DFT results

As4CdHg (F222), 1/1 superlattice by LAK (remark: doubtful: so small a gap may close between the k-points) → calculated electronic band gap 0.02 eV